Q: What does r2SCAN+rVV10 give for a Te_Se center in 2H-molybdenum(IV) selenide?
A: The Bader charge of the Te atom (defect charge 0) is -0.18 e.